## AlC4NSi4 (Pmn21, orthorhombic)
DFT-r2SCAN results
density: 3.23 g/cm³
energy above competing phases: 16 meV/atom
cohesive energy: 6.30 eV/atom